Computed values

formula & system & theory & remark & E_seg vs. substitutional solute in bulk Cu (E_seg < 0: segregation favored) [eV] \\
\hline
sigma-5 (310)[001] symmetric tilt grain boundary in fcc Cu with Rh impurity & substituted for the most compressed Cu atom, one solute atom per 0.81 nm² of grain boundary & r²SCAN & this method missed its lab check & 0.31 \\